Computed values

Calculations on the (010) surface of YSc2N3 (C2/m) (14.8 Å film) with PBE0 yield an EA of 1.82 eV.
With PBE, we obtain for AlN(001) (Fm-3m, no. 225) (22.2 Å thick film) an EA of 1.35 eV. When AlN (P63mc) is measured, the electron affinity is 1.9 eV.
Calculations on the (110) surface of orthorhombic tridymite (SiO2) (C2221) (13.0 Å film) with PBE yield an EA of 4.87 eV. Experiment gives SiO2 (amorphous) an electron affinity of 0.9 eV (300 K, approximate).
With PBEsol, we obtain for the (100) surface of Sr2HfTiO6 (I4/m) (11.2 Å film) an EA of 3.17 eV.
Calculations on a neutral S monovacancy (V_S) in a sheet of SnS2 (periodic cell with 36 atoms) with PBEsol yield an EA of 5.22 eV.
With LDA, we obtain for a two-dimensional structure of Bi3SbTe6 (Cm, no. 8) (2-layer stack) an EA of 4.68 eV.
Calculations on wurtzite CdO(10-10) (9.4 Å thick film) with PBEsol yield an EA of 5.34 eV.
With PBEsol, we obtain for SnGe2SeTe2(11-20) (P3m1, no. 156) (4.2 Å thick film) an EA of 4.01 eV.